Calculated properties

When the reaction O-H* + HfCp(NMe2)3 → O-Hf(C5H5)(NMe2)2* + HNMe2 (HfCp(NMe2)3 = (cyclopentadienyl)tris(dimethylamido)hafnium) on Si(100)-(2×1) with one Si–OH and one Si–H per dimer and all Si–OH sites along the same edge of the row (cell footprint 1.18 nm²) is calculated with HSE06-D3(BJ)//r2SCAN+rVV10 (remark: r2SCAN+rVV10 missed its lab check on barriers), the ΔE‡ (from the adsorbed state) is 0.06 eV and the TS energy relative to separated reactants is -0.99 eV.